Q: What does rev-vdW-DF2 give for one In atom filling a single Ti vacancy 1.0 Å beneath the Si-terminated (111) facet of TiSi2 (C54) (a < b < c setting, In relaxes off-site) (remark: the clean surface is partly reconstructed)?
A: The vertical position of In above the clean surface's outermost atoms is 1.30 Å, the off-site displacement of In is 2.29 Å, the In–Si nearest-neighbour distance is 2.81 Å, the net Bader charge of In is 0.33 e and the maximum displacement of the host atoms is 0.28 Å.

Q: What does rev-vdW-DF2 give for In in place of one Ta atom 4.6 Å below the Ta(110) surface?
A: The vertical position of In above the clean surface's outermost atoms is -4.55 Å, the off-site displacement of In is 0.03 Å, the In–Ta nearest-neighbour distance is 2.94 Å, the net Bader charge of In is -0.55 e and the maximum displacement of the host atoms is 0.13 Å.

Task: estimate the rev-vdW-DF2 result for one In atom filling a single Mo vacancy 0.6 Å beneath the Si-terminated (110) facet of Mo3Si.
Answer: vertical position of In above the clean surface's outermost atoms -0.08 Å, off-site displacement of In 0.52 Å, In–Si nearest-neighbour distance 2.66 Å, In–Mo nearest-neighbour distance 2.95 Å, net Bader charge of In 0.35 e and maximum displacement of the host atoms 0.15 Å

Task: estimate the rev-vdW-DF2 result for the In_Nb defect 4.6 Å below the Nb(110) surface.
Answer: vertical position of In above the clean surface's outermost atoms -4.53 Å, off-site displacement of In 0.04 Å, In–Nb nearest-neighbour distance 2.93 Å, net Bader charge of In -0.61 e and maximum displacement of the host atoms 0.13 Å

Task: estimate the rev-vdW-DF2 result for In in place of one Al atom 4.0 Å below the Al-terminated Al3Ti(110) surface (remark: not fully relaxed).
Answer: vertical position of In above the clean surface's outermost atoms -3.91 Å, off-site displacement of In 0.05 Å, In–Ti nearest-neighbour distance 2.77 Å, In–Al nearest-neighbour distance 2.90 Å, net Bader charge of In -0.77 e and maximum displacement of the host atoms 0.13 Å

Task: estimate the rev-vdW-DF2 result for In substituting for one Si atom at a depth of 4.4 Å in Si-terminated tetragonal WSi2(112).
Answer: vertical position of In above the clean surface's outermost atoms -4.33 Å, off-site displacement of In 0.09 Å, In–Si nearest-neighbour distance 2.67 Å, In–W nearest-neighbour distance 2.68 Å, net Bader charge of In 0.22 e and maximum displacement of the host atoms 0.24 Å

Task: estimate the rev-vdW-DF2 result for the In_Pd defect 1.9 Å below the Pd(100) surface.
Answer: vertical position of In above the clean surface's outermost atoms -1.85 Å, off-site displacement of In 0.08 Å, In–Pd nearest-neighbour distance 2.77 Å, net Bader charge of In 0.85 e and maximum displacement of the host atoms 0.09 Å

Task: estimate the rev-vdW-DF2 result for the In_Rh defect 5.2 Å below the Rh(110) surface.
Answer: vertical position of In above the clean surface's outermost atoms -5.23 Å, off-site displacement of In 0.00 Å, In–Rh nearest-neighbour distance 2.69 Å, net Bader charge of In 0.73 e and maximum displacement of the host atoms 0.12 Å

Q: What does rev-vdW-DF2 give for In in place of one Si atom 3.5 Å below the Ni-terminated δ-Ni2Si(100) surface (axes b < a < c)?
A: The vertical position of In above the clean surface's outermost atoms is -3.46 Å, the off-site displacement of In is 0.07 Å, the In–Ni nearest-neighbour distance is 2.45 Å, the net Bader charge of In is 0.43 e and the maximum displacement of the host atoms is 0.31 Å.